DFT results

crystal	symmetry	theory	result
SrNiPaS3	Cmcm	DFT-r2SCAN	electron effective mass along a 1.2 mₑ; conduction-band effective mass along c 4.0 mₑ; conduction-band effective mass along b 4.7 mₑ
KGaBiH	P3m1	r2SCAN+rVV10	mn* parallel to the (001) plane 0.018 mₑ; conduction-band effective mass along c 0.34 mₑ
Ba2ICl3	P-4m2	r2SCAN+rVV10	mn* parallel to the (001) plane 0.94 mₑ; conduction-band effective mass along c 1.1 mₑ
aluminum bromide	C2/m	r2SCAN+rVV10	electron effective mass me* at 15° to [101] 0.78 mₑ; electron effective mass me* at 13° to [10−1] 0.89 mₑ; conduction-band effective mass along b 1.2 mₑ
LaGdCu2O4	P-3m1	DFT-r2SCAN	mn* parallel to the (001) plane 1.1 mₑ; conduction-band effective mass along c 1.5 mₑ
C4H11NO2S	Pmn21	r2SCAN+rVV10	electron effective mass along a 0.61 mₑ; conduction-band effective mass along c 1.1 mₑ; conduction-band effective mass along b 2.8 mₑ
CaFeSiO5	C2/c	r2SCAN+U	electron effective mass me* at 3° to [10−1] 1.1 mₑ; effective electron mass m*e (∥ [101]) 1.3 mₑ; conduction-band effective mass along b 18 mₑ
Tl2SrNpF8	Pmmm	DFT-r2SCAN	electron effective mass along a 32 mₑ
barium ditelluride	Pnma	r2SCAN+rVV10	conduction-band effective mass along b 0.28 mₑ; electron effective mass along a 0.65 mₑ; conduction-band effective mass along c 4.0 mₑ
BaSnS2	Pm	r2SCAN+rVV10	electron effective mass at 6° from the normal to the bc plane 0.22 mₑ; conduction-band effective mass along b 0.33 mₑ; electron effective mass at 6° from the c axis 0.96 mₑ
Cs3La2PuSe6	C2/m	r2SCAN+rVV10	conduction-band effective mass along b 12 mₑ
La2HfO5	Cmcm	DFT-r2SCAN	conduction-band effective mass along c 0.48 mₑ; electron effective mass along a 0.70 mₑ; conduction-band effective mass along b 0.75 mₑ
Na2YMoO4(PO4)	Ibca	DFT-r2SCAN	electron effective mass along a 2.6 mₑ; conduction-band effective mass along c 4.2 mₑ; conduction-band effective mass along b 46 mₑ
SrGaNbO5	C2/c	DFT-r2SCAN	conduction-band effective mass along c 0.64 mₑ; electron effective mass perpendicular to the bc plane 1.9 mₑ; conduction-band effective mass along b 1.9 mₑ
Ni2FeAsO6	R3	r2SCAN+U	mn* parallel to the (001) plane 8.2 mₑ
Na3PrTm2S6	C2/m	DFT-r2SCAN	electron effective mass along a 0.51 mₑ; conduction-band effective mass along b 0.51 mₑ; out-of-plane (⊥ ab) electron effective mass m* 0.73 mₑ
MnTiSb2O8	Cmmm	r2SCAN+U	electron effective mass along a 0.41 mₑ; conduction-band effective mass along c 0.54 mₑ; conduction-band effective mass along b 0.95 mₑ
K3MoCl6	P21/c	r2SCAN+U+rVV10	conduction-band effective mass along b 4.1 mₑ; electron effective mass me* at 16° to [10−1] 16 mₑ; electron effective mass me* at 12° to [101] 28 mₑ
delafossite copper indium oxide	-	DFT-r2SCAN	mn* parallel to the (001) plane 0.48 mₑ; conduction-band effective mass along c 0.58 mₑ
Cs2KBi2Br9	P-3m1	r2SCAN+rVV10	mn* parallel to the (001) plane 0.33 mₑ; conduction-band effective mass along c 0.82 mₑ
KLiMgS2	I-4m2	DFT-r2SCAN	mn* parallel to the (001) plane 0.31 mₑ; conduction-band effective mass along c 0.38 mₑ
calcium molybdate	C2/m	DFT-r2SCAN	conduction-band effective mass along b 2.0 mₑ; electron effective mass me* at 17° from a 2.2 mₑ; electron effective mass at 17° from the normal to the ab plane 3.8 mₑ
CsKRuO4	P21/m	DFT-r2SCAN	conduction-band effective mass along b 38 mₑ
AgVTeO6	P-31c	DFT-r2SCAN	mn* parallel to the (001) plane 0.64 mₑ; conduction-band effective mass along c 8.9 mₑ
C10H12ClNO3	P21	r2SCAN+rVV10	conduction-band effective mass along b 3.4 mₑ; electron effective mass at 8° from the normal to the bc plane 3.5 mₑ; electron effective mass at 8° from the c axis 16 mₑ
NaAgAl2S4	I-42m	DFT-r2SCAN	mn* parallel to the (001) plane 0.29 mₑ; conduction-band effective mass along c 0.35 mₑ
NaNi2S3	P-3m1	DFT-r2SCAN	mn* parallel to the (001) plane 0.39 mₑ
C10H12La2O16	P21/c	r2SCAN+rVV10	electron effective mass at 7° from the c axis 10 mₑ; conduction-band effective mass along b 36 mₑ
C20H20O6	P-1	r2SCAN+rVV10	electron effective mass me* at 6° to [1−10] 2.3 mₑ; electron effective mass me* at 12° to [10−1] 8.9 mₑ; electron effective mass me* at 13° to [111] 12 mₑ
Rb3SmSc2Te6	C2/m	r2SCAN+rVV10	conduction-band effective mass along b 0.55 mₑ; electron effective mass me* at 3° from a 0.56 mₑ; electron effective mass at 3° from the normal to the ab plane 1.0 mₑ
KRhHCl6	P1	r2SCAN+rVV10	electron effective mass me* at 10° to [11−1] 1.3 mₑ; electron effective mass me* at 7° to [111] 1.7 mₑ; electron effective mass me* at 3° to [1−10] 16 mₑ
Co3O3(PO4)	R3m	r2SCAN+U	mn* parallel to the (001) plane 19 mₑ